Q: What does HSEsol give for monoclinic C12H8AgN5Se3 (No. 5)?
A: The calculated minimum direct band gap is 1.281 eV.

Task: estimate the GGA-PBEsol result for orthorhombic Bi3NbO7 (No. 20) ((010) plane strained biaxially by +0.8%).
Answer: calculated minimum direct band gap 2.107 eV

Task: estimate the PET-MAD-S 1.6 (machine-learned potential) result for monoclinic HfSi4C4Sn (No. 8) ((001) plane strained biaxially by -1.5%).
Answer: volume 13 A^3/atom

Task: estimate the GGA-PBEsol result for orthorhombic HfWZr2Si4 (No. 25).
Answer: volume 17 A^3/atom

Task: estimate the DFT-LDA result for C4Se6 (P21/c) (remark: doubtful).
Answer: electron effective mass m* 1.18 m0

Task: estimate the r2SCAN meta-GGA result for orthorhombic Mg2Zn3S2Se3 (No. 44).
Answer: volume 23 A^3/atom

Q: What does HSE06+D3(BJ) give for monoclinic C10H6Tl2F4N4 (No. 12) (P = 3 GPa)?
A: The electron effective mass m* is 1.47 m0.

Q: What does sX-LDA give for rhombohedral Mg2Pt3Si (No. 166)?
A: The calculated energy band gap is 0.0 eV.

Task: estimate the r2SCAN meta-GGA result for orthorhombic LaSc2Si4 (No. 71).
Answer: lattice parameter a 3.833 Å, lattice parameter b 4.224 Å, lattice parameter c 16.99 Å, ρ 4.119 g/cm^3, nearest-neighbor distance averaged over all atoms 2.593 Å and smallest first-neighbour distance of scandium 2.729 Å

Q: What does HSE06 hybrid DFT give for rhombohedral Co5In2Ni (No. 160) ((10-10) plane strained biaxially by -2%)?
A: The average DOS within approximately ±0.2 eV of the Fermi level is 0.237 states/eV per atom, the spin polarization ratio near the Fermi energy is -12.96 % and the largest local magnetic moment (spin contribution) is 2.340 Bohr magnetons.

Task: estimate the r2SCAN meta-GGA result for tetragonal Ni5LiP (No. 123) (uniaxially strained by +4.5% along [110]).
Answer: calculated energy band gap 0.0 eV

Q: What does DD-r²SCANH give for triclinic C17H13F3O5S (No. 2)?
A: The calculated energy band gap is 3.6 eV.

Task: estimate the r2SCAN meta-GGA result for tetragonal V2PtNi3 (No. 123).
Answer: compression modulus 234 GPa

Task: estimate the HSE06 hybrid DFT result for rutile GeO2 (remark: doubtful: two programs disagree under PBEsol).
Answer: total-energy difference E − E_C2/m -47.33 meV per atom

Task: estimate the GGA-PBEsol result for rhombohedral In4Ga2AlP7 (No. 160).
Answer: electron effective mass m* 0.09 m0

Task: estimate the GGA-PBEsol result for tetragonal Ta2Si (No. 139).
Answer: calculated energy band gap 0.0 eV
When Ta2Si (I4/mcm) is measured, the band gap is 0 eV (metallic, no gap).